* chalcopyrite MgGeSb2, 1.5 GPa: r2SCAN meta-GGA average volume per atom 30.5 Å^3/atom
* ScCdAlO4 (space group No. 160): r2SCAN meta-GGA theoretical lowest direct bandgap 2.702 eV